Computed values

Task: estimate the TM result for monoclinic Cd$_{2}$KCsAsP (space group C2/m) (remark: doubtful: it includes the strain energy of another functional's geometry).
Answer: energy of mixing from CsKCd2P2 and CsKCd2As2 in the P-3m1 structure 1.291 meV/atom